Computed values

* niobium phosphide (NbP) [I4_1md, tetragonal]: DFT (r2SCAN) mean linear CTE at 300 K 5.5 ppm/°C, mean CLTE, 300 K to 1000 K 6.2 ppm/°C, coefficient of thermal expansion at 300 K in the full quasiharmonic approximation 5.6 ppm/°C, thermodynamic Gruneisen parameter (300 K) 1.41, thermal pressure coefficient γ_V at 300 K 3.1 MPa/K, zero-point volume expansion 0.40 % of volume
* chalcopyrite CdSnAs2 [I-42d]: r²SCAN+rVV10 mean linear CTE at 300 K 5.2 ppm/°C, mean CLTE, 300 K to 1000 K 5.6 ppm/°C, coefficient of thermal expansion at 300 K in the full quasiharmonic approximation 5.4 ppm/°C, thermodynamic Gruneisen parameter (300 K) 0.64, thermal pressure coefficient γ_V at 300 K 0.90 MPa/K, zero-point volume expansion 0.30 % of volume [measured: linear thermal expansion coefficient = 4.7 10⁻⁶/K (300 K)]
* B20 manganese monosilicide [P2_13, cubic]: DFT (r2SCAN) mean linear CTE at 300 K 9.4 ppm/°C, mean CLTE, 300 K to 1000 K 10.4 ppm/°C, coefficient of thermal expansion at 300 K in the full quasiharmonic approximation 9.8 ppm/°C, electronic part of the thermal expansion -0.1 ppm/°C, thermodynamic Gruneisen parameter (300 K) 1.61, thermal pressure coefficient γ_V at 300 K 4.9 MPa/K
* V2Co21B6 [Fm-3m]: DFT (r2SCAN) mean linear CTE at 300 K 9.3 ppm/°C, mean CLTE, 300 K to 1000 K 10.5 ppm/°C, coefficient of thermal expansion at 300 K in the full quasiharmonic approximation 9.7 ppm/°C, thermodynamic Gruneisen parameter (300 K) 1.74, thermal pressure coefficient γ_V at 300 K 6.5 MPa/K, zero-point volume expansion 0.68 % of volume